V2RhPt (P4/mmm) was studied in r2SCAN+SOC, where its N(E) within ~0.4 eV of EF equals 0.845 states/eV per atom.